{"formula": "B6Nb2Ni21", "sg": "No. 225", "xc": "PBE", "max. atomic spin moment ms [μB]": 0.000}
{"formula": "Ba3FeO6Y", "sg": "No. 167", "xc": "r²SCAN", "max. atomic spin moment ms [μB]": 4.060}
{"formula": "Mg2TiMnO6", "sg": "P4/mmm", "xc": "LDA", "remark": "not the ground state", "max. atomic spin moment ms [μB]": 2.464}
{"formula": "FeInO3", "sg": "R32", "xc": "PBEsol+U", "max. atomic spin moment ms [μB]": 4.237}
{"formula": "FeO3Sb", "sg": "No. 99", "xc": "rSCAN", "remark": "not the ground state", "max. atomic spin moment ms [μB]": 4.007}
{"formula": "Ba3SrMn2O6", "sg": "Cc", "xc": "r²SCAN", "max. atomic spin moment ms [μB]": 4.260}
{"formula": "Cu2FeSnS4", "sg": "Fmm2", "case": "+1.5% biaxial strain in the (001) plane", "xc": "PBE", "max. atomic spin moment ms [μB]": 3.122, "strain energy [meV per atom]": 2.101, "average in-plane stress (tensile positive) [GPa]": 1.175}
{"formula": "GaS2Se2V", "sg": "No. 6", "case": "+1.2% shear strain between [001] and [010]", "xc": "PBE+D3(BJ)", "remark": "doubtful", "max. atomic spin moment ms [μB]": 0.330}